DFT results

An F atom (bonded to Hf of the surface; accepting an H bond from O) of reacted F2 (split into 2 × F (on Hf)) on hydroxylated (001) face of monoclinic-phase HfO₂ bearing 7.6 bridging OH groups per square nanometer (surface coverage 0.95 nm⁻²) was studied in r2SCAN+rVV10 (remark: other products may be lower), where its distance from adsorbate F to the bonded surface Hf atom equals 1.99 Å, its H···A contact length of the accepted hydrogen bond (D = O) equals 1.67 Å and its perpendicular height above the outermost heavy atom of the adsorbate-free substrate equals 0.3 Å.